LaRuIn5 (P4/mmm, No. 123)
functional: r²SCAN
In 5s electron count per atom (filled states): 1.1
occupied In 5s band center relative to the Fermi level: -5.45 eV
In 5p electron count per atom (filled states): 1.8
occupied In 5p band center relative to the Fermi level: -2.80 eV

TiFeCoNi (Pmmm, No. 47)
functional: r²SCAN
unsigned quadrupole coupling constant (QCC) of Ni: 8.88 MHz
highest-frequency Ni NQR line: 4.44 MHz

SrPd2F8 (C2/m, No. 12)
functional: r²SCAN
bulk elastic modulus: 36 GPa

Rb2KTiBr6 (Pmmn, No. 59)
functional: r2SCAN+U+rVV10
Br 4p electron count per atom (filled states): 5.6
bromine 4p band centre (filled states only, valence band top at zero): -2.34 eV

C30H22Fe2N4O4 (P-1, No. 2)
functional: r2SCAN+rVV10
C 2p electron count per atom (filled states): 2.7
carbon 2p band centre (filled states only, valence band top at zero): -5.60 eV
O 2p electron count per atom (filled states): 4.5
oxygen 2p band centre (filled states only, valence band top at zero): -6.19 eV

Ca3CuIn3Sn2 (P-62m)
functional: r²SCAN
hyperbolic bandwidth: 0.01 eV
average imaginary part of the interband relative permittivity (800–2500 nm): 33

Al(NH3)2Br3 (C2/m, No. 12)
functional: r2SCAN+rVV10
convex hull distance ΔE_hull: 15 meV atom⁻¹
atomization energy per atom: 3.45 eV atom⁻¹
density ρ: 3.01 g/cm^3

MgRh2Al10 (Cmcm, No. 63)
functional: r²SCAN
Rh 4d electron count per atom (filled states): 8.5
occupied Rh 4d band center relative to the Fermi level: -3.80 eV
Al 3p electron count per atom (filled states): 2.2
occupied Al 3p band center relative to the Fermi level: -4.36 eV

half-Heusler LiAlSi
functional: r²SCAN
formation energy from the elements: -0.25 eV atom⁻¹

Sc4Hf3ZrN8 (R-3m, No. 166)
functional: r²SCAN
ρλ along the worst axis: 11.5 ×10⁻¹⁶ Ω m²

PbUCl6 (P-31c, No. 163)
functional: r2SCAN+U
electron mass m* in the basal (ab) plane: 14 m₀
me* along c: 8.5 m₀

NbCrFe (Imma)
functional: r²SCAN
shear elastic modulus: 79.4 GPa
elastic modulus: 209 GPa
Poisson ratio: 0.32
density ρ: 8.12 g/cm^3
bulk modulus B: 189 GPa
universal anisotropy: 0.10

CaYV2O6 (P21, No. 4)
functional: r2SCAN+U
maximum spin moment within an atomic sphere: 1.38 Bohr magnetons
mean spin-splitting energy over the uppermost 1 eV of the occupied bands: 0.034 eV
splitting between spin-up and spin-down bands averaged over the bottom 1 eV of empty states: 0.026 eV
energy change from the most favourable altermagnetic order to the most favourable competing order: 2.4 meV per magnetic atom

V7Ge (Pm-3, No. 200)
functional: r²SCAN
colour parameter L*: 83
CIELAB a* (+ red, − green): 0.00
b* (CIELAB color): 6
C* value in CIELAB color space: 6

Na2CuF6 (P21/c, No. 14)
functional: r²SCAN
convex hull distance ΔE_hull: 11 meV atom⁻¹
atomization energy per atom: 3.38 eV atom⁻¹
density ρ: 3.25 g/cm^3

Sr2Zn(BO3)2 (C2/m, No. 12)
functional: HSE
computed E_gap: 5.83 eV

PdPtAuZn (F-43m, No. 216)
functional: r²SCAN
Pd 4d electron count per atom (filled states): 9.5
occupied Pd 4d band center relative to the Fermi level: -2.69 eV
Pt 5d electron count per atom (filled states): 9.3
occupied Pt 5d band center relative to the Fermi level: -2.86 eV
Au 5d electron count per atom (filled states): 9.7
occupied Au 5d band center relative to the Fermi level: -4.44 eV

K2LiNpS4 (P2/m, No. 10)
functional: r²SCAN
magnitude of the Np spin magnetic moment with spin-orbit coupling: 2.18 Bohr magnetons
magnitude of the S spin magnetic moment with spin-orbit coupling: 0.10 Bohr magnetons

BaPtCuZn (R3m, No. 160)
functional: r²SCAN
colour parameter L*: 76
CIELAB a* (+ red, − green): 3
b* (CIELAB color): 0.00
C* value in CIELAB color space: 3

KCN (Cc)
functional: r2SCAN shifted to the HSE06 gap
direct optical absorption onset E_onset at 1 μm⁻¹: 7.07 eV
computed absorption edge offset above Eg: 0.27 eV
direct optical absorption onset E_onset at 10 μm⁻¹: 7.74 eV
589 nm absorption coefficient due to k-conserving transitions: 0.00 per μm
theoretical maximum power conversion efficiency of a 0.5 μm thick solar cell from direct absorption: 0.0 %

Tl3Bi3VS8 (R-3m)
functional: r2SCAN+rVV10
V magnetic moment: 1.45 Bohr magnetons

ScAuSb2 (Cm, No. 8)
functional: r²SCAN
bulk elastic modulus: 81 GPa

Tl3RhPa2Se6 (C2/m, No. 12)
functional: r2SCAN+rVV10
Pa 5f electron count per atom (filled states): 1.7
occupied Pa 5f band center relative to the Fermi level: -1.63 eV
Se 4p electron count per atom (filled states): 4.3
occupied Se 4p band center relative to the Fermi level: -3.44 eV

CaMg5As4 (P-3m1, No. 164)
functional: r²SCAN
C11: 108 GPa
C12: 45.3 GPa
C13: 26.9 GPa
C33: 98.9 GPa
C44: 32.4 GPa
C14: -10.6 GPa

CsRbAuAs (P21/m, No. 11)
functional: r2SCAN+rVV10
mh* (14° from a): 1.2 m₀
effective mass of holes in the b direction: 1.7 m₀
hole eff. mass (14° from ab-plane normal): 3.9 m₀

SrCaMg (I4mm, No. 107)
functional: r²SCAN
mean atomic volume: 39.3 A^3/atom

VMn2Al3 (P4mm, No. 99)
functional: r2SCAN with spin–orbit coupling
total spin magnetisation (μ₀M_spin): 0.33 T

Ba2Ac2S5 (Cmce, No. 64)
functional: r2SCAN with spin–orbit coupling
ΔSO: 0.24 eV
spin splitting ΔEVB: 0.00 meV
valence-band spin-splitting constant: 0.00 eV Å
CB spin splitting: 0.00 meV
conduction-band spin-splitting constant α: 0.00 eV Å

KVPS5 (C2/m)
functional: r2SCAN+rVV10
onset of opposite-spin states below the top of the valence band: 0.92 eV
opposite-spin conduction band edge above the CBM: 0.67 eV

NbPt6Sn (P4/mmm, No. 123)
functional: r²SCAN
density of states at the Fermi level: 0.61 per eV per atom

Pr2Nd3PuN6 (C2/m, No. 12)
functional: r²SCAN
remark: 4f levels left out
computed E_gap: 0.00 eV

TaPt9Al2 (P4/mmm)
functional: r²SCAN
mean Bader effective charge QB of Ta: 1.88 e
mean Bader effective charge QB of Pt: -0.68 e
mean Bader effective charge QB of Al: 2.11 e